Simulation summary

- MnIn2TeO8 [Cmmm]: r2SCAN with spin–orbit coupling orbital moments (spins along [0.08 1 0], Mn) -0.021 μB
- Ni$_5$SnTe$_2$ [I4/mmm, no. 139]: r2SCAN with spin–orbit coupling orbital moments (spins along c, Te) 0.003 μB, orbital moments (spins along a, Te) 0.001 μB
- Mn2Pd6Cu [Fmmm]: r2SCAN with spin–orbit coupling orbital moments (spins along a, Mn) 0.018 μB, orbital moments (spins along c, Mn) 0.017 μB
- AsMn$_2$NY [Cmcm, no. 63]: r2SCAN with spin–orbit coupling orbital moments (spins along a, Mn) 0.011 μB, orbital moments (spins along b, Mn) 0.020 μB
- MnNb3Se6 [P6322]: r2SCAN with spin–orbit coupling orbital moments (spins along c, Mn) 0.012 μB, orbital moments (spins along a, Mn) 0.023 μB
- NiPtRuV [Pmmm, no. 47]: r2SCAN with spin–orbit coupling orbital moments (spins along b, Ru) 0.047 μB, orbital moments (spins along b, Pt) 0.045 μB
- CoMn$_3$N$_4$ [I$\bar{4}$2m, no. 121]: r2SCAN with spin–orbit coupling orbital moments (spins along c, N) -0.002 μB, orbital moments (spins along a, N) -0.002 μB
- AuGeMn$_4$N$_2$ [P$\bar{6}$m2, no. 187]: r2SCAN with spin–orbit coupling orbital moments (spins along a, Au) 0.016 μB, orbital moments (spins along a, N) -0.001 μB, orbital moments (spins along [120], N) 0.002 μB
- MnPtZn2 [Pmmn]: r2SCAN with spin–orbit coupling orbital moments (spins along [0 2 −1], Mn) 0.022 μB, orbital moments (spins along [0 2 −1], Pt) 0.029 μB, orbital moments (spins along a, Mn) 0.023 μB, orbital moments (spins along a, Pt) 0.022 μB
- CsMnNa$_2$O$_4$ [I$\bar{4}$2m, no. 121]: r2SCAN with spin–orbit coupling orbital moments (spins along [110], Mn) -0.021 μB
- C$_{20}$H$_{20}$Cl$_2$MnN$_4$O$_2$ [P$\bar{1}$, no. 2]: r2SCAN with spin–orbit coupling orbital moments (spins along [0.80 −0.52 1], Mn) 0.003 μB, orbital moments (spins along [−0.68 1 0.59], Mn) 0.003 μB
- Co$_5$CrGa$_4$ [P4/mmm, no. 123]: r2SCAN with spin–orbit coupling orbital moments (spins along c, Cr) -0.006 μB, orbital moments (spins along a, Cr) -0.001 μB